[v2-sregTM] tetragonal ZrGeO4 [I4_1/a]: calculated smallest direct gap = 4.343 eV
[PET-OMAD-S (machine-learned potential)] cubic AlAu [Pm-3m], keeping the PdAl lattice (remark: without LO-TO splitting): highest zone-center phonon frequency = 248 cm-1
[r2SCAN] tetragonal Mg2LiNTe [P4/mmm]: density = 4.130 g/cm³, mean distance to the nearest neighbour = 2.313 Å, lattice constant a = 4.243 Å, lattice constant c = 4.402 Å, mean distance from the Mg site to its 2 nearest neighbours = 2.122 Å
[MACE-MPA-0+D3(BJ) (machine-learned potential)] cubic PbNiScLi [F-43m]: volume = 15.6 Å³/atom
[r2SCAN] Ti2TaNbCu8 [C2/m], +1% biaxial strain in the (010) plane: longest distance from Ta to its first shell of neighbours = 2.777 Å, strain normal to the (010) plane = -0.580 %
[r²SCAN0] trigonal Cd4Mg2S3Se3 [P3m1], +2% (0001) biaxial strain: calculated band gap = 3.02 eV
[r2SCAN] tetragonal NiMo [P4/mmm], keeping the MoIr lattice (remark: doubtful: the cells may be in different spin or electronic states, so their differences needn't come from the stated change): resistivity times mean free path, ρλ (in the basal plane) = 6.174 10⁻¹⁶ Ω m², resistivity times mean free path, ρλ (along c) = 9.819 10⁻¹⁶ Ω m²
[MACE-MPA-0 (machine-learned potential)] tetragonal Zn2Pd3Mo [P4/mmm]: formation energy = -0.36 eV/atom
[PET-OMat-S+D3(BJ) (machine-learned potential)] PtSeSO8 [Cm] (remark: without LO-TO splitting): highest zone-center phonon frequency = 1269 cm-1
[PBEsol] tetragonal AgPdLu2 [P4/mmm], keeping the Sc2PdAg lattice: density of states within about 0.2 eV of the Fermi level = 0.637 states/eV per atom, mean Fermi velocity = 5.789 10⁵ m/s
[HSE06] rhombohedral TiLuN2 [R-3m]: lowest optical phonon at the zone centre (negative if imaginary) = 166.7 cm⁻¹
[PBEsol] InGe2 [C2/m]: density of states within about 0.4 eV of the Fermi level = 0.449 states/eV per atom